First-principles data

Mn3O5(OH) in Cm by r2SCAN with the gap of HSE06, with independent particles => film's extinction coefficient k at 365 nm 0.61, film's refractive index n at 365 nm 2.67
Sc5Zn2Sb in I4/mcm by r2SCAN, with independent particles => film's extinction coefficient k at 365 nm 1.99, film's refractive index n at 365 nm 2.40
Ga2Zn in Fddd by r2SCAN+rVV10, with independent particles => film's extinction coefficient k at 365 nm 4.58, film's refractive index n at 365 nm 0.86
TaLiO2 in P63/mmc by r2SCAN with the gap of HSE06, with independent particles => film's extinction coefficient k at 365 nm 0.58, film's refractive index n at 365 nm 3.14
AlZn7PrNa in Pmm2 by r2SCAN, with independent particles => film's extinction coefficient k at 365 nm 2.80, film's refractive index n at 365 nm 1.68
SnCu2La2 in P4/mbm by r2SCAN, with independent particles => film's extinction coefficient k at 365 nm 2.48, film's refractive index n at 365 nm 2.25
Sr2Ta2O7 in Cmcm by r2SCAN with the gap of HSE06, with independent particles => film's extinction coefficient k at 365 nm 0.00, film's refractive index n at 365 nm 2.11
W3Ta4Ti in Pmmm by r2SCAN, with independent particles => film's extinction coefficient k at 365 nm 2.66, film's refractive index n at 365 nm 3.08